[r2SCAN] amorphous In-Ga-Zn oxide (In:Ga:Zn = 1:1:2), Zn atom (bonded to 4 O; to 3 O without the defect; 3.40 Å from the defect) at an O vacancy with one H 2.4 Å away (charge -1; as H on metal; the missing O was bonded to 1 In, 1 Ga and 2 Zn; the metals nearest to the vacant site are Zn at 1.5 Å, Zn at 1.6 Å, In at 2.0 Å, Ga at 3.0 Å and Ga at 3.6 Å) (remark: not checked against measurements; a learned potential made the glass; it may ionize in a larger cell; metals trap two of the electrons, and in HSE06 such forms are almost never as stable as charge +1; includes a lasting rearrangement of the glass; without the cell's charged background, about 0.2 eV higher per unit of positive charge; with the core hole its sign may differ): Zn 1s binding energy shift in the initial-state approximation, relative to the Zn mean in the pristine film = 0.15 eV, Zn 1s binding energy shift in the initial-state approximation, relative to the same atom without the defect = -0.20 eV
[r2SCAN] amorphous mixed oxide of indium, gallium and zinc in the atomic proportions 2:3:1, O atom (bonded to 2 In and 2 Ga; 2.83 Å from the defect) at an O vacancy holding one H (charge +1; as H on metal; the missing O was bonded to 1 In and 2 Ga; nearest metals Ga at 1.8 Å, In at 2.2 Å, Ga at 2.5 Å, Ga at 3.4 Å and Ga at 3.8 Å) (remark: such values missed their lab check; a learned potential made the glass): ¹⁷O quadrupolar coupling constant C_Q = -3.35 MHz, ηQ = 0.81
[r²SCAN + T-matrix and Boltzmann transport] bixbyite indium oxide in Ia-3, C interstitial, defects of charge +4, ignoring scattering from mobile carriers (remark: this method missed its lab check on dopants that give free carriers; the defect's scattering is probably a little low): κ_lat(300 K) at a defect concentration of 1×10¹⁷ cm⁻³ = 13.4 W/m·K, phonon thermal conductivity at room temperature and a defect density of 1 × 10¹⁸ cm⁻³ = 13.3 W/m·K, κL at room temperature with 1 × 10¹⁹ defects/cm³ = 12.4 W/m·K, κ_latt(300 K) at a defect concentration of 1×10²⁰ cm⁻³ = 8.67 W/m·K
[r2SCAN] amorphous InGaO_x (In/Ga = 1/1), Ga atom (bonded to 4 O; 3.45 Å from the defect) at two interstitial H from a split H2 (charge 0; as one H on metal and a hydroxyl; the metals nearest to either H are In at 1.8 Å, Ga at 2.3 Å, In at 2.7 Å, In at 2.7 Å and In at 2.8 Å) (remark: not checked against measurements; a learned potential made the glass; with the core hole its sign may differ): Ga 1s binding energy shift in the initial-state approximation, relative to the Ga mean in the pristine film = 0.01 eV, Ga 1s binding energy shift in the initial-state approximation, relative to the same atom without the defect = 0.00 eV
[PBEsol] Ge(100)-(2×1), with one H on each dimer atom, band of the N-C stretch of CH2 bonded to C and N (mixed with the C-C stretch of CH3 bonded to C; the lower in wavenumber of 2 such; one mode per cell) at the reacting site after the step Ge-H* + Hf(NEtMe)4 → Ge-NEtMe* + HfH(NEtMe)3, 1.3 nm² cell (remark: the product may have lower forms): ν̃_harm = 870 cm-1
[rev-vdW-DF2] bare monoclinic ZrO2(-111), ordered monolayer of the sulfonic acid C4H10O3S (R-SO3H → RSO3* + H*, R = butyl, H* on a surface anion), 2.25 molecules per nm², 1 per cell: number of gauche defects in the tails = 0 per cell, number of adsorbate–surface bonds averaged over the molecules = 2 per molecule, bond length ⟨r(O_mol–Zr_surf)⟩ = 2.26 angstrom
[r2SCAN] HfSiO4 in I41/amd, interstitial Pd, in the lowest form on its migration path (remark: not checked against measurements): Ω_rel at q = 0 = 10.6 Å³
[r²SCAN+rVV10] wurtzite ZnO alloyed with Na and Y at 4.17% and 4.17% of the cation sites, respectively, σ = 0, Zn44Na2Y2O48 SQS (one configuration), homogeneous P reversal, wurtzite → h-BN-like → inverted wurtzite (remark: not checked against measurements): barrier height for polarization switching = 84.4 meV per formula unit, E_reversed − E_initial (dopants fixed in place) = 4.0 meV per formula unit, Ps along c (ΔP/2) = 80.0 μC/cm²
[r²SCAN+rVV10//rev-vdW-DF2] CH3CH2I* → C2H5* + I* on Rh(111) at a MeCp precoverage of 1.9 nm⁻², cell cross-section 1.57 nm^2 (remark: not checked against measurements; the slab's lower magnetic state isn't used): reaction energy E_rxn, non-interacting separate adsorbates = -1.45 eV
[PBEsol ΔSCF on r²SCAN+rVV10 geometries] clean (001) face of HfO2 in the monoclinic phase, surface O atom (bonded to 2 Hf, and to Al of the adsorbate; level with the adsorbate-free surface's top heavy atom) beside intact adsorbed AlMe3, surface concentration Γ = 0.95 nm⁻² (remark: its lab check passed, but had no case like this; the surface is metastable, as it has a lower form; at best metastable, as a reacted form is lower): BE(O 1s) relative to E_vac of the surface prior to adsorption (single-line experimental calibration) = 536.02 eV, O 1s BE shift from the substrate signal = -0.17 eV
[r²SCAN on HSE06 geometries] tetragonal germanium dioxide, Zn substitutional on Ge, charge 0, spin 1, about Cs symmetry, nucleus: Ge with 6 O at 1.82 to 1.95 Å, 1.95 Å from the atom with the most spin: nuclear quadrupole coupling constant CQ of ⁷³Ge = 17.5 MHz, integrated spin magnetization in the atom's Voronoi volume = -0.009 electrons
[r²SCAN molecular dynamics] tungsten disulfide (WS2), primary knock-on tungsten atom, 2H, bonded to 6 S, 150-atom periodic cell, 0 K, lattice optimised with r2SCAN+rVV10, four-index PKA direction [-0.32 1 -0.68 -0.47], 16° from the closest bond, path 0.7 Å from the S atom lying 2.3 Å ahead, ER = 18.8 eV (single run): excess potential energy over the defect-free crystal at t = 10.43 fs = 2.82 eV, excess potential energy over the defect-free crystal at t = 13.2 fs = 4.08 eV, excess potential energy over the defect-free crystal at t = 19.3 fs = 5.61 eV, excess potential energy over the defect-free crystal at t = 28.46 fs = 6.47 eV, excess potential energy over the defect-free crystal at t = 42.08 fs = 10.05 eV, excess potential energy over the defect-free crystal at t = 62.05 fs = 11.69 eV
[r2SCAN] 4H-SiC in P63mc, Fe on Si's site, 4H polytype, hexagonal (h) Si site, charge +2, 2 unpaired electrons: off-centre shift of iron relative to the lattice site = 0.01 angstrom
[RPBE//r²SCAN+rVV10] unpassivated clean GaP(110) surface, reaction N (adatom) + P (top layer) → N (top layer) + P (adatom) (incorporation of an adatom), periodic surface cell, 1.25 nm² (remark: not checked against measurements; includes a rearrangement of the surface): E_inc (negative = favorable) = -0.27 eV
[rev-vdW-DF2] amorphous SiO2 with 4.1 OH/nm², band of the O-H stretch of hydrogen-bonded OH bonded to Si (the lower in wavenumber of 2 such; one mode per cell) at the reacting site after the step (O)2Hf(NEtMe)2* + H2O → (O)2Hf(NEtMe)(OH)* + HNEtMe (earlier: Hf(NEtMe)4 binds at O-H and loses NEtMe as HNEtMe, then the grafted group loses NEtMe as HNEtMe to another O-H), supercell cross-section 1.5 nm² (remark: such values missed their lab check in r2SCAN+rVV10; one small patch, and a learned potential made the glass; the product may have lower forms): ν̃_harm = 3188 cm-1
[r²SCAN+rVV10] bare a-InGaZnO4 (amorphous InGaZnO4) surface, band of the rock of CH3 bonded to two Zn (the higher in wavenumber of 2 such; one mode per cell) at the reacting site after the step AlMe2* → AlMe* + Me* (earlier: AlMe3 monomer dissociates at its bond to Me), supercell cross-section 1.2 nm² (remark: such values missed their lab check in r2SCAN+rVV10; one small patch, and a learned potential made the glass; the product may have lower forms): ν̃_harm = 690 cm-1, harmonic freq. (deuterated, H → D) = 524 cm-1